Computed values

We ran ωB97M(2) with measured sublimation enthalpies and rev-vdW-DF2's formation energy of the solid on the reaction 5 TiI4(g) + 32 SiHCl3(g) → Ti5Si3(s) + 9 SiCl4(g) + 20 SiCl3I(g) + 16 H2(g) (remark: the same calculation in ωB97M-V missed its lab check) and found that its reaction enthalpy at 298 K is 3.03 eV.
When the reaction Ni(iPr-dad)2* → Ni(iPr-dad)* + iPr-dad* on Ni/Si-terminated NiSi(111) precovered with 1.3 N(CH3)2 per nm² (1.54 nm² cell, iPr-dad: 1,4-diisopropyl-1,4-diazabutadiene) is calculated with r²SCAN+rVV10//rev-vdW-DF2 (remark: the same calculation in rev-vdW-DF2 missed its lab check on clean surfaces' barriers; the barrier may be too high, as the path starts above the reactants' lowest state; the clean surface's value is doubtful; DFT didn't follow the whole path), the coverage-induced shift of the transition-state energy from its clean-surface value, both relative to the gas phase is 0.45 eV.